Computed values

* Au_6 cluster on α-cristobalite SiO₂(101) with 4.9 single silanols per nm², prior to any reaction with the substrate: HSE06+D3(BJ)//r2SCAN+rVV10 (remark: the same calculation in r2SCAN+rVV10 missed its lab check; the flat form isn't level) energy of the heaped or upright form less the flat-lying form -0.43 eV
* HfCl₄ on the 2×1 reconstructed Si(100) surface terminated by one H per dimer atom, undissociated, 0.85 molecules/nm²: r2SCAN+rVV10 surface distortion energy 0.03 eV, E(adsorbate in adsorbed geometry) − E(relaxed free adsorbate) 0.11 eV, interaction energy (E_int) of the distorted fragments, adsorbate and surface -0.60 eV, nonlocal dispersion contribution to the adsorption energy -0.36 eV, zero-point vibrational energy difference upon adsorption 0.01 eV, ω_max of the adsorbate (harmonic) 387 cm⁻¹